| Crystal | Symmetry | System | Theory | Remark | Result |
|---|---|---|---|---|---|
| Mn2PbSc2Si | Imma, No. 74 | - | HSE06 | - | D(E) averaged from about 0.4 eV below to about 0.4 eV above EF 0.321 states/eV per atom; spin polarisation of the electronic states near the Fermi level -42.67 %; maximum local spin moment 4.229 Bohr magnetons; enthalpy of mixing ΔH_mix from the P4/nmm end members ScMnPb and ScMnSi 53.66 meV/atom |
| AuCo4Ti | F-43m, No. 216 | - | r2SCAN | doubtful | D(E) averaged from about 0.4 eV below to about 0.4 eV above EF 0.990 states/eV per atom; spin polarisation of the electronic states near the Fermi level -53.79 %; maximum local spin moment 1.785 Bohr magnetons |
| CaGe2Pt4 | P4_2/mnm, No. 136 | neutral H in an interstitial position (H_i), 28 atoms per supercell | r2SCAN | - | D(E) averaged from about 0.4 eV below to about 0.4 eV above EF 0.384 states/eV per atom |
| Hf3N6TiZr2 | P-3m1, No. 164 | B on the N site (BN) (site 3 of 3), 1-in-24 replacement | r²SCAN+D3(BJ)+SOC | - | D(E) averaged from about 0.4 eV below to about 0.4 eV above EF 0.314 states/eV per atom |
| Zr4NiGe | I422 | - | AM05 | - | D(E) averaged from about 0.4 eV below to about 0.4 eV above EF 1.135 states/eV per atom |
| La5Pb3Se | P6_3/mcm, No. 193 | neutral interstitial Se (Se_i), 36 atoms per supercell | HISS | - | D(E) averaged from about 0.4 eV below to about 0.4 eV above EF 0.466 states/eV per atom |
| Ag2Al3CuW2 | P4mm, No. 99 | Ti on the W site (TiW) (next to 4 Ag, 4 Al and 4 Cu), 1-in-8 replacement | LDA | - | D(E) averaged from about 0.4 eV below to about 0.4 eV above EF 0.646 states/eV per atom |
| Pd12In3Sn | P4/mmm | - | r²SCAN+D3(BJ)-ATM | - | D(E) averaged from about 0.4 eV below to about 0.4 eV above EF 0.662 states/eV per atom |
| CMo6N3Ti2 | C2, No. 5 | neutral O in an interstitial position (O_i), 36 atoms per supercell | r²SCAN+D3(BJ)-ATM | - | D(E) averaged from about 0.4 eV below to about 0.4 eV above EF 0.445 states/eV per atom |
| Nb2P4TaW | Pmm2, No. 25 | Hf on the Nb site (HfNb) (site 2 of 2), 1-in-8 replacement | HSE06 | - | D(E) averaged from about 0.4 eV below to about 0.4 eV above EF 0.255 states/eV per atom |
| N3Ta2V | P-6m2, No. 187 | neutral B in an interstitial position (B_i), 24 atoms per supercell | PBEsol | - | D(E) averaged from about 0.4 eV below to about 0.4 eV above EF 0.306 states/eV per atom |
| CoFe6Pt | Pmmm, No. 47 | Au on the Pt site (AuPt), 1-in-4 replacement | PBEsol | - | D(E) averaged from about 0.4 eV below to about 0.4 eV above EF 0.793 states/eV per atom; spin polarisation of the electronic states near the Fermi level -33.42 %; net spin magnetisation per cell 71.56 Bohr magnetons; maximum local spin moment 2.751 Bohr magnetons |